{"formula": "wurtzite gallium nitride", "sg": "P6₃mc, No. 186", "case": "Ca on the Ga site next to B on the Ga site, net spin 1 μB at charge 0 and 0 μB at charge -1", "xc": "HSE06", "transition level ε(0/1-) measured from the VBM [eV]": 1.05, "transition level ε(0/1-) measured down from the CBM [eV]": 2.16}
{"formula": "interstitial Rh in amorphous Si₂N₂O", "case": "mean over cells' lowest sites", "xc": "r2SCAN+rVV10 on r2SCAN geometries", "remark": "not checked against measurements; a learned potential made the glass; the guest binds to a flaw of the glass in some cells", "transition level ε(2+/1+) measured from the VBM [eV]": 0.06, "transition level ε(1+/0) measured from the VBM [eV]": 0.71, "transition level ε(0/1-) measured from the VBM [eV]": 1.66}
{"formula": "Ta_W in freestanding 1L WSe₂ (2H phase, biaxial strain ε = −2%)", "xc": "rev-vdW-DF2", "remark": "depends on the cell's size; a carrier spreads over the cell; such values missed their lab check", "transition level ε(0/1-) measured from the VBM [eV]": 0.44, "transition level ε(0/1-) measured down from the CBM [eV]": 1.10, "(0/-1) charge transition level relative to the vacuum level [eV]": -4.79}
{"formula": "monoclinic hafnium oxide", "case": "S on the O site next to Nb on the Hf site, in its lowest form at each charge", "xc": "r2SCAN", "remark": "its two charges lie on unlike sites or axes; not checked against measurements", "transition level ε(1+/0) measured from the VBM [eV]": 3.02, "pressure coefficient of the (+1/0) transition level relative to the valence band maximum [meV/GPa]": 17, "d(EC − ET)/dp, +1/0 level [meV/GPa]": -11}
{"formula": "w-aluminum nitride", "case": "Pd on the Al site, net spin 2 μB at charge -1 and 1 μB at charge -2", "xc": "HISS", "remark": "this method missed its lab check", "transition level ε(1-/2-) measured from the VBM [eV]": 3.92, "transition level ε(1-/2-) measured down from the CBM [eV]": 2.69}
{"formula": "rhombohedral lanthanum aluminate", "case": "Ta in an interstitial position", "xc": "HSE06", "remark": "a lower state may be missing; spin-orbit coupling matters here, and is left out; less sure for a partly filled d or f shell; r2SCAN misplaces the host's 4f levels; a charge may not be stable; the host's gap may be too narrow; this method missed its lab check", "transition level ε(1+/0) measured from the VBM [eV]": 4.81, "transition level ε(1+/0) measured down from the CBM [eV]": 0.67, "transition level ε(0/1-) measured from the VBM [eV]": 5.00, "transition level ε(0/1-) measured down from the CBM [eV]": 0.48}
{"formula": "θ-alumina", "sg": "C2/m, No. 12", "case": "Hf on the Al site next to Ga on the Al site, in its lowest form at each charge", "xc": "DD-r2SCAN", "remark": "its two charges lie on unlike sites or axes; not checked against measurements", "transition level ε(1+/1-) measured from the VBM [eV]": 6.69, "pressure coefficient of the (+1/-1) transition level relative to the valence band maximum [meV/GPa]": 0, "d(EC − ET)/dp, +1/-1 level [meV/GPa]": 45}
{"formula": "β-gallium oxide", "case": "O vacancy defect next to N on the O site, on the O site with 4 Ga neighbours at a mean 2.01 Å and the O site with 4 Ga neighbours at a mean 2.01 Å, net spin 1 μB at charge +2 and 0 μB at charge +1, in a metastable form at charge +2", "xc": "HISS", "remark": "this method missed its lab check", "transition level ε(2+/1+) measured from the VBM [eV]": 1.75, "transition level ε(2+/1+) measured down from the CBM [eV]": 3.65}
{"formula": "α-quartz silica", "case": "O vacancy defect next to Al on the Si site, net spin 0 μB at charge +1 and 1 μB at charge 0, in a metastable form at charge +1", "xc": "r2SCAN", "remark": "it has rearranged away from the named sites; one charge is never the lowest (negative U); this method missed its lab check", "transition level ε(1+/0) measured from the VBM [eV]": 2.85, "transition level ε(1+/0) measured down from the CBM [eV]": 3.76}
{"formula": "interstitial Pd inside the layer in free-standing monolayer 2H-MoSe2", "xc": "rev-vdW-DF2", "remark": "the same atoms are lower as another defect; such values missed their lab check", "transition level ε(2+/1+) measured from the VBM [eV]": -0.36, "transition level ε(2+/1+) measured down from the CBM [eV]": 1.85, "(+2/+1) charge transition level relative to the vacuum level [eV]": -5.89, "transition level ε(1+/0) measured from the VBM [eV]": 0.26, "transition level ε(1+/0) measured down from the CBM [eV]": 1.23, "(+1/0) charge transition level relative to the vacuum level [eV]": -5.27}
{"formula": "4H-silicon carbide", "case": "F in an interstitial position next to Cl on the C site, on the quasi-cubic site of C, net spin 0 μB at charge +2 and 1 μB at charge +1", "xc": "HISS", "remark": "this method missed its lab check", "transition level ε(2+/1+) measured from the VBM [eV]": 2.66, "transition level ε(2+/1+) measured down from the CBM [eV]": 1.02}
{"formula": "Hf on Mo's site beside O on S's site in free-standing monolayer 2H-MoS₂", "xc": "r2SCAN+rVV10", "remark": "such values missed their lab check", "transition level ε(1+/0) measured from the VBM [eV]": -0.24, "transition level ε(1+/0) measured down from the CBM [eV]": 2.01, "(+1/0) charge transition level relative to the vacuum level [eV]": -6.40, "transition level ε(0/1-) measured from the VBM [eV]": 0.78, "transition level ε(0/1-) measured down from the CBM [eV]": 0.99, "(0/-1) charge transition level relative to the vacuum level [eV]": -5.38}
{"formula": "ordered GeSe₀.₇₅S₀.₂₅", "sg": "P1̄, No. 2", "case": "Cd on the Ge site, an ordered alloy, on the 2i site with 1 S + 2 Se neighbours at a mean 2.53 Å", "xc": "HSE06", "remark": "a charge may not be stable", "transition level ε(0/2-) measured from the VBM [eV]": 1.24, "transition level ε(0/2-) measured down from the CBM [eV]": 0.22}
{"formula": "carbon (C)", "sg": "Fd3̄m, No. 227", "case": "substitutional Na, net spin 3 μB at charge 0 and 2 μB at charge -1", "xc": "HSE06", "remark": "the spin is unsure", "transition level ε(0/1-) measured from the VBM [eV]": 3.29, "transition level ε(0/1-) measured down from the CBM [eV]": 2.00}
{"formula": "bixbyite indium oxide", "sg": "Ia3̄, No. 206", "case": "O self-interstitial next to Ga on the In site, in its lowest form at each charge", "xc": "HSE06", "remark": "not checked against measurements", "transition level ε(2+/1+) measured from the VBM [eV]": 0.70, "pressure coefficient of the (+2/+1) transition level relative to the valence band maximum [meV/GPa]": -32, "d(EC − ET)/dp, +2/+1 level [meV/GPa]": 69}
{"formula": "rutile germanium dioxide", "case": "Cu in an interstitial position", "xc": "r2SCAN with HSE06 band edges", "remark": "a lower state may be missing; less sure for a partly filled d or f shell; the host's gap may be too narrow", "transition level ε(2+/1+) measured from the VBM [eV]": 2.45, "transition level ε(2+/1+) measured down from the CBM [eV]": 1.30}